DFT results

We ran DFT (LDA) on a neutral Tl vacancy in Cs2TlCl5 (space group I4mm) (32-atom cell) and found that its net spin magnetic moment per cell is 1 μB and its max. atomic spin moment m_s is 0.349 μB.
We ran DFT-PBEsol on a vanadium atom occupying a Sn lattice site in SnPdF6 (space group R-3) (1 in 4) (remark: doubtful: the cells may be in different spin or electronic states, so their differences needn't come from the stated change) and found that its net spin magnetic moment per cell is 3 μB.
We ran SOGGA on neutral interstitial H in AlCa3Na3Sb4 (space group P63mc) (44-atom cell) (remark: doubtful) and found that its net spin magnetic moment per cell is 0.456 μB and its max. atomic spin moment m_s is 0.016 μB.
We ran r²SCAN+rVV10 on an Al atom occupying a Ge lattice site (site 2 of 2) in Ge2Bi2Te5 (space group R3m) (1 in 8) and found that its net spin magnetic moment per cell is 0.998 μB and its max. atomic spin moment m_s is 0.165 μB.